In the lab, CaCrO4 (I41/amd) shows a density of 3.12 g/cm³. Within r2SCAN, CaCrO4 in I41/amd is found to have a density ρ of 3.17 g/cm3, an energy above the lowest-energy combination of other phases of -173 meV atom⁻¹ and an atomization energy per atom of 5.34 eV atom⁻¹.